| formula | system | functional | remark | C_Q(¹¹⁵In) [MHz] |
|---|---|---|---|---|
| amorphous indium gallium oxide with an atomic In:Ga ratio of 1:2 | In atom (bonded to 5 O; 3.51 Å from the defect) at an O vacancy holding one H (charge -1; as H on metal; the missing O was bonded to 2 In and 1 Ga; nearest metals In at 1.9 Å, In at 1.9 Å, Ga at 1.9 Å, In at 3.3 Å and Ga at 3.5 Å) | LAK on r2SCAN geometries | such values missed their lab check, which had only other elements; a learned potential made the glass; metals trap two of the electrons, and in HSE06 such forms are almost never as stable as charge +1 | -64 |